According to r²SCAN+rVV10 with HSE06 band edges, C2/m MnPS3(001) on P63/mmc MoSe2(0001) has a ΔEv (film relative to the substrate) of -1.21 eV and a ΔEc (film relative to the substrate) of 0.378 eV.